First-principles data

When an O atom (in C2H3O2; bonded to C, and to In of the surface) of reacted acetic acid (split into C2H3O2 (on In) and H (on O)) on surface-hydroxylated bixbyite-structured In2O3(111) bearing 3.4 bridge-bonded OH per nm² (θ = 0.56 nm⁻²) is calculated with HSE06 ΔSCF on r2SCAN+rVV10 geometries (remark: not checked against measurements; other products may be lower), the EB(O 1s) − EB(O 1s, O bonded to C in AcOH gas) is -2.08 eV.

When an O atom (in C5H7O2; bonded to C, and to Ti of the surface; one of 2 alike) of reacted acetylacetone (enol) (split into C5H7O2 (on Ti) and H (on O)) on bare rutile-phase TiO2 (110) substrate (θ = 0.87 nm⁻²) is calculated with r2SCAN ΔSCF on r2SCAN+rVV10 geometries (remark: not checked against measurements; other products may be lower), the O 1s binding energy shift relative to O bonded to C in gas-phase acetylacetone is 0.25 eV, the initial-state part of the O 1s shift (relative to O bonded to C in gaseous Hacac) is 1.98 eV and the final-state (screening) contribution to the O 1s core-level binding-energy shift relative to O bonded to C in gaseous Hacac is -1.73 eV.